crystal & case & method & remark & result \\
\hline
rocksalt MgO & Ti on the Mg site next to a vacancy on the O sublattice, +1 charge state, S = 1/2, near-C2v symmetry & DD-PBE0 on HSE06 geometries & - & net spin on all the Mg atoms -0.01 electrons; net spin on all the O atoms 0.08 electrons; net spin on all the Ti atoms 0.93 electrons \\
zincite (ZnO) & Mg on the Zn site next to Sn on the Zn site, charge state +1, total spin 1/2, point group approx. Cs & DD-PBE0 on HSE06 geometries & probably depends on the cell's size & net spin on all the Mg atoms 0.01 electrons; net spin on all the O atoms 0.58 electrons; net spin on all the Sn atoms 0.18 electrons; net spin on all the Zn atoms 0.23 electrons \\